{"formula": "adsorbate-free cubic-phase TaN(100) with structural distortion", "case": "surface Ta atom (bonded to 5 N, and to Cl of the adsorbate; 0.6 Å below the adsorbate-free surface's top heavy atom; one of 4 alike) beside reacted SiCl4 (split into Si (on N) and 4 × Cl (on Ta)), coverage 0.65 per nm²", "xc": "r2SCAN+rVV10", "remark": "the thin slab distorts; the surface is metastable, as it has a lower form; other products may be lower", "shortest Ta–N bond length [angstrom]": 2.25, "largest bonded Ta–N distance [angstrom]": 2.31, "length of the Ta-Cl bond to the adsorbed species [angstrom]": 2.47}
{"formula": "clean (110) surface of RuAl", "case": "Ta atom (bonded to 5 N, and to 2 Al of the surface) of intact adsorbed Ta(NMe2)5, coverage 1.00 per nm²", "xc": "r2SCAN+rVV10", "remark": "at best metastable, as a reacted form is lower", "shortest Ta–N bond length [angstrom]": 2.05, "largest bonded Ta–N distance [angstrom]": 2.24, "adsorbate–surface Ta–Al bond length [angstrom]": 3.17, "height above the topmost non-hydrogen atom of the adsorbate-free surface [angstrom]": 2.7}